crystal; space group; theory; remark; net spin moment [μB per atom]
alpha-ScO(OH); Pnma; r²SCAN+rVV10; -; 0.00
Ce3 O16 P4; P-1; r²SCAN+U; -; 0.00
F1 La1 O3 Se1; P21/c; DFT (r2SCAN); -; 0.00
Ag2 O5 Si2; Ccc2; DFT (r2SCAN); -; 0.00
Bi1 Na1 O4 Ti1; P2/c; r²SCAN+rVV10; -; 0.00
K1 Nd1 Te2; R-3m; r²SCAN+rVV10; 4f moments left out; 0.00
Si1 Te4 V2; P-1; r²SCAN+rVV10; -; 0.00
NaScHfSe4; P21/m; DFT (r2SCAN); -; 0.00